First-principles data

Formula; Symmetry; experiment; Theory; Computed maximum bandgap in the neighbourhood of the Fermi energy [eV]; Computed E_gap (HOMO-LUMO) [eV]
2H-SiC; P63mc; band gap 3.33 eV (2H, indirect); DFT-HSE06; 3.200; 3.200